Simulation summary

the intermediate in the aqueous cleavage of the Mo-O bond of MoO2(OH)-OMoO2OH (a cluster model of MoO3) by F⁻ (no further explicit waters, etchant at 1 mol/L, a path on which the metal first binds the new group; at this point: with the bond whole and a new group other than water on the metal) was studied in ωB97M-V/SMD//B3LYP-D4, where its bond order (Wiberg) of the Mo–O linkage to the departing fragment equals 0.85, its IAO-derived charge of the molybdenum center equals 1.96 e, its partial charge on the leaving oxygen from intrinsic atomic orbital analysis equals -0.82 e and its new-bond Mo–F Wiberg index equals 0.59.